Simulation summary

crystal & system & method & remark & ΔE_B(O 1s, initial state) with respect to the pristine-film O average [eV] & initial-state oxygen 1s core-electron binding energy minus that of the same atom without the defect [eV] \\
\hline
amorphous In-Ga oxide (In:Ga = 1:1) & O atom (bonded to 2 In and 1 Ga; 3.82 Å from the defect) at interstitial H (charge +1; as a hydroxyl; nearest metals Ga at 2.4 Å, In at 2.6 Å, In at 2.6 Å, In at 2.7 Å and In at 2.9 Å) & r²SCAN & not checked against measurements; a learned potential made the glass; without the cell's charged background, about 0.2 eV higher per unit of positive charge; with the core hole its sign may differ & 0.24 & 0.51 \\
amorphous 3:1:1 indium-gallium-zinc oxide & O atom (bonded to 2 In, 1 Ga and 1 Zn; to 2 In and 1 Zn without the defect; 2.47 Å from the defect) at an O vacancy with one H 2.8 Å away (charge -1; as H on metal; the missing O was bonded to 3 In; the metals nearest to the vacant site are In at 1.6 Å, In at 1.8 Å, In at 2.3 Å, In at 3.2 Å and Ga at 3.6 Å) & r²SCAN & not checked against measurements; a learned potential made the glass; it may ionize in a larger cell; metals trap two of the electrons, and in HSE06 such forms are almost never as stable as charge +1; without the cell's charged background, about 0.2 eV higher per unit of positive charge; with the core hole its sign may differ & -0.15 & -0.19 \\
amorphous 5:1:6 indium-gallium-zinc oxide & O atom (bonded to 2 In, 1 Ga and 1 Zn; 2.85 Å from the defect) at an O vacancy with one H 2.7 Å away (charge -1; as H on metal; the missing O was bonded to 1 In and 3 Zn; the metals nearest to the vacant site are Zn at 1.6 Å, Zn at 1.8 Å, In at 2.0 Å, Zn at 2.2 Å and Zn at 3.1 Å) & r²SCAN & not checked against measurements; a learned potential made the glass; it may ionize in a larger cell; metals trap two of the electrons, and in HSE06 such forms are almost never as stable as charge +1; without the cell's charged background, about 0.2 eV higher per unit of positive charge; with the core hole its sign may differ & 0.09 & -0.10 \\
amorphous Ga-Zn oxide (Ga:Zn = 1:1) & O atom (bonded to 2 Ga and 2 Zn; to 2 Ga and 1 Zn without the defect; 3.11 Å from the defect) at interstitial H (charge -1; as a hydroxyl; nearest metals Zn at 2.2 Å, Zn at 2.4 Å, Ga at 2.5 Å, Ga at 3.0 Å and Ga at 3.0 Å) & r²SCAN & not checked against measurements; a learned potential made the glass; metals trap two of the electrons; includes a lasting rearrangement of the glass; without the cell's charged background, about 0.2 eV higher per unit of positive charge; with the core hole its sign may differ & 0.85 & 0.77 \\
a-InZnO (In:Zn = 5:1) & O atom (bonded to 2 In and 1 Zn; to 3 In and 1 Zn without the defect; 2.61 Å from the defect) at interstitial H (charge +1; as a hydroxyl; nearest metals In at 2.6 Å, In at 2.7 Å, In at 2.8 Å, In at 2.9 Å and In at 3.0 Å) & r²SCAN & not checked against measurements; a learned potential made the glass; without the cell's charged background, about 0.2 eV higher per unit of positive charge; with the core hole its sign may differ & 0.39 & 0.07 \\
a-GaZnO (Ga:Zn = 1:2) & O atom (bonded to 1 Ga and 3 Zn; 3.21 Å from the defect) at an O vacancy (charge 0; the missing O was bonded to 1 Ga and 2 Zn; nearest metals Zn at 1.6 Å, Zn at 1.6 Å, Ga at 1.6 Å, Zn at 3.3 Å and Zn at 3.4 Å) & r²SCAN & not checked against measurements; a learned potential made the glass; with the core hole its sign may differ & 0.20 & -0.09 \\
a-InGaO (In:Ga = 1:2) & O atom (of a hydroxyl; neighbours Ga at 1.86 Å (which has 4 O), Ga at 1.90 Å (4 O); H at 0.999 Å; 1.0 Å from the defect) at interstitial H (charge -1; as a hydroxyl; nearest metals Ga at 2.4 Å, Ga at 2.5 Å, Ga at 2.5 Å, In at 2.9 Å and Ga at 3.2 Å) & r²SCAN & not checked against measurements; a learned potential made the glass; metals trap two of the electrons, and in HSE06 such forms are almost never as stable as charge +1; without the cell's charged background, about 0.2 eV higher per unit of positive charge; with the core hole its sign may differ & 0.14 & -0.14 \\
amorphous Ga-Zn oxide (Ga:Zn = 5:1) & O atom (bonded to 3 Ga; 3.27 Å from the defect) at an O vacancy holding one H (charge -1; as H on metal; the missing O was bonded to 2 Ga and 1 Zn; nearest metals Ga at 1.4 Å, Ga at 1.8 Å, Zn at 2.8 Å, Ga at 3.2 Å and Ga at 3.3 Å) & r²SCAN & not checked against measurements; a learned potential made the glass; metals trap two of the electrons; without the cell's charged background, about 0.2 eV higher per unit of positive charge; with the core hole its sign may differ & 0.14 & -0.06 \\
amorphous 10:1:1 indium-gallium-zinc oxide & O atom (bonded to 4 In; 3.31 Å from the defect) at an O vacancy (charge +2; the missing O was bonded to 3 In and 1 Ga; nearest metals Ga at 2.0 Å, In at 2.3 Å, In at 2.4 Å, In at 2.9 Å and In at 3.5 Å) & r²SCAN & not checked against measurements; a learned potential made the glass; includes a lasting rearrangement of the glass; without the cell's charged background, about 0.2 eV higher per unit of positive charge; with the core hole its sign may differ & -0.11 & -0.17 \\
amorphous InGaZnO4 & O atom (bonded to 1 In, 1 Ga and 1 Zn; 2.72 Å from the defect) at an O vacancy with one H 2.2 Å away (charge -1; as H on metal; the missing O was bonded to 1 Ga and 2 Zn; the metals nearest to the vacant site are Zn at 1.6 Å, Ga at 1.7 Å, Zn at 1.7 Å, Zn at 2.7 Å and Zn at 3.3 Å) & r²SCAN & not checked against measurements; a learned potential made the glass; it may ionize in a larger cell; metals trap two of the electrons, and in HSE06 such forms are almost never as stable as charge +1; without the cell's charged background, about 0.2 eV higher per unit of positive charge; with the core hole its sign may differ & -0.11 & 0.13 \\
amorphous In-Ga-Zn oxide (In:Ga:Zn = 1:4:1) & O atom (bonded to 1 In and 2 Ga; 2.94 Å from the defect) at interstitial H (charge -1; as a hydroxyl; nearest metals Ga at 2.4 Å, Ga at 2.7 Å, In at 2.8 Å, In at 3.0 Å and Ga at 3.1 Å) & r²SCAN & not checked against measurements; a learned potential made the glass; metals trap two of the electrons, and in HSE06 such forms are almost never as stable as charge +1; without the cell's charged background, about 0.2 eV higher per unit of positive charge; with the core hole its sign may differ & -0.68 & 0.14 \\
a-GaZnO (Ga:Zn = 2:1) & O atom (bonded to 2 Ga and 1 Zn; 2.79 Å from the defect) at an O vacancy (charge +2; the missing O was bonded to 2 Ga and 1 Zn; nearest metals Zn at 1.9 Å, Ga at 1.9 Å, Ga at 3.0 Å, Zn at 3.3 Å and Ga at 3.5 Å) & r²SCAN & not checked against measurements; a learned potential made the glass; without the cell's charged background, about 0.2 eV higher per unit of positive charge; with the core hole its sign may differ & 0.18 & 0.06 \\
amorphous 2:3:1 indium-gallium-zinc oxide & O atom (bonded to 2 In and 1 Ga; 2.42 Å from the defect) at interstitial H (charge +1; as a hydroxyl; nearest metals Ga at 2.5 Å, In at 2.6 Å, In at 2.6 Å, In at 2.8 Å and Zn at 3.2 Å) & r²SCAN & not checked against measurements; a learned potential made the glass; includes a lasting rearrangement of the glass; without the cell's charged background, about 0.2 eV higher per unit of positive charge; with the core hole its sign may differ & -0.30 & 0.13 \\
amorphous In-Ga-Zn oxide (In:Ga:Zn = 3:2:1) & O atom (bonded to 2 Ga and 1 Zn; 3.91 Å from the defect) at interstitial H (charge -1; as H on metal; nearest metals Zn at 1.6 Å, In at 1.9 Å, In at 2.8 Å, Ga at 3.1 Å and In at 3.4 Å) & r²SCAN & not checked against measurements; a learned potential made the glass; usually not the lowest form at this charge; includes a lasting rearrangement of the glass; without the cell's charged background, about 0.2 eV higher per unit of positive charge; with the core hole its sign may differ & 0.10 & -0.18 \\
a-InZnO (In:Zn = 1:2) & O atom (neighbours Zn at 1.96 Å (which has 4 O), In at 2.06 Å (5 O), In at 2.09 Å (6 O); 2.58 Å from the defect) at an O vacancy with two H 4.3 Å away (charge 0; as two H on metals; the missing O was bonded to 4 In; the metals nearest to the vacant site are In at 2.2 Å, In at 2.7 Å, In at 2.7 Å, In at 2.9 Å and Zn at 3.0 Å) & r²SCAN & not checked against measurements; a learned potential made the glass; includes a lasting rearrangement of the glass; with the core hole its sign may differ & -0.14 & -0.90 \\
amorphous In-Ga-Zn oxide (In:Ga:Zn = 1:3:6) & O atom (bonded to 2 Ga and 1 Zn; 3.08 Å from the defect) at an O vacancy (charge +2; the missing O was bonded to 4 Zn; nearest metals Zn at 2.4 Å, Zn at 2.8 Å, Zn at 3.0 Å, Zn at 3.1 Å and Ga at 3.6 Å) & r²SCAN & not checked against measurements; a learned potential made the glass; includes a lasting rearrangement of the glass; without the cell's charged background, about 0.2 eV higher per unit of positive charge; with the core hole its sign may differ & 0.62 & 0.17 \\
amorphous 4:1:1 indium-gallium-zinc oxide & O atom (bonded to 3 In and 1 Ga; 2.52 Å from the defect) at interstitial H (charge -1; as a hydroxyl; nearest metals Zn at 2.3 Å, In at 2.6 Å, In at 2.6 Å, Zn at 2.9 Å and In at 3.0 Å) & r²SCAN & not checked against measurements; a learned potential made the glass; it may ionize in a larger cell; metals trap two of the electrons, and in HSE06 such forms are almost never as stable as charge +1; without the cell's charged background, about 0.2 eV higher per unit of positive charge; with the core hole its sign may differ & 0.47 & -0.04 \\
amorphous 2:1:3 indium-gallium-zinc oxide & O atom (bonded to 1 In, 1 Ga and 1 Zn; 2.93 Å from the defect) at interstitial H (charge -1; as a hydroxyl; nearest metals Zn at 2.5 Å, Zn at 2.6 Å, In at 2.8 Å, Ga at 3.0 Å and In at 3.2 Å) & r²SCAN & not checked against measurements; a learned potential made the glass; it may ionize in a larger cell; metals trap two of the electrons, and in HSE06 such forms are almost never as stable as charge +1; includes a lasting rearrangement of the glass; without the cell's charged background, about 0.2 eV higher per unit of positive charge; with the core hole its sign may differ & 0.14 & 0.28 \\
a-InGaO (In:Ga = 1:5) & O atom (bonded to 3 Ga; 3.01 Å from the defect) at an O vacancy holding one H (charge +1; as H on metal; the missing O was bonded to 3 Ga; nearest metals Ga at 1.9 Å, Ga at 2.1 Å, Ga at 2.4 Å, Ga at 3.4 Å and Ga at 3.6 Å) & r²SCAN & not checked against measurements; a learned potential made the glass; includes a lasting rearrangement of the glass; without the cell's charged background, about 0.2 eV higher per unit of positive charge; with the core hole its sign may differ & -0.39 & -0.60 \\
amorphous In-Zn oxide (In:Zn = 1:5) & O atom (bonded to 1 In and 3 Zn; 2.65 Å from the defect) at an O vacancy holding one H (charge -1; as H on metal; the missing O was bonded to 1 In and 3 Zn; nearest metals Zn at 1.8 Å, Zn at 2.0 Å, Zn at 2.2 Å, In at 2.7 Å and Zn at 3.0 Å) & r²SCAN & not checked against measurements; a learned potential made the glass; it may ionize in a larger cell; metals trap two of the electrons, and in HSE06 such forms are almost never as stable as charge +1; includes a lasting rearrangement of the glass; without the cell's charged background, about 0.2 eV higher per unit of positive charge; with the core hole its sign may differ & 0.17 & 0.12 \\
amorphous Ga2O3 & O atom (bonded to 3 Ga; 3.75 Å from the defect) at an O vacancy (charge 0; the missing O was bonded to 3 Ga; nearest metals Ga at 1.4 Å, Ga at 1.5 Å, Ga at 2.3 Å, Ga at 3.3 Å and Ga at 3.3 Å) & r²SCAN & not checked against measurements; a learned potential made the glass; with the core hole its sign may differ & 0.16 & 0.12 \\
a-InGaO (In:Ga = 3:1) & O atom (neighbours Ga at 1.98 Å (which has 4 O), In at 2.15 Å (5 O), In at 2.22 Å (5 O), In at 2.27 Å (5 O); 2.7 Å from the defect) at an O vacancy (charge 0; the missing O was bonded to 4 In; nearest metals In at 1.5 Å, In at 2.2 Å, In at 2.2 Å, In at 2.5 Å and In at 3.7 Å) & r²SCAN & not checked against measurements; a learned potential made the glass; with the core hole its sign may differ & 0.68 & 0.35 \\
a-InZnO (In:Zn = 1:3) & O atom (bonded to 1 In and 3 Zn; 3.17 Å from the defect) at an O vacancy with one H 2.4 Å away (charge -1; as H on metal; the missing O was bonded to 1 In and 3 Zn; the metals nearest to the vacant site are In at 1.7 Å, Zn at 1.8 Å, Zn at 2.0 Å, Zn at 2.3 Å and In at 3.3 Å) & r²SCAN & not checked against measurements; a learned potential made the glass; it may ionize in a larger cell; metals trap two of the electrons, and in HSE06 such forms are almost never as stable as charge +1; without the cell's charged background, about 0.2 eV higher per unit of positive charge; with the core hole its sign may differ & 0.00 & -0.09 \\
amorphous In-Ga-Zn oxide (In:Ga:Zn = 1:1:4) & O atom (bonded to 1 In, 1 Ga and 2 Zn; 3.11 Å from the defect) at interstitial H (charge -1; as H on metal; nearest metals Zn at 1.6 Å, Zn at 1.7 Å, In at 2.9 Å, In at 2.9 Å and Zn at 3.0 Å) & r²SCAN & not checked against measurements; a learned potential made the glass; usually not the lowest form at this charge; without the cell's charged background, about 0.2 eV higher per unit of positive charge; with the core hole its sign may differ & 0.18 & -0.11 \\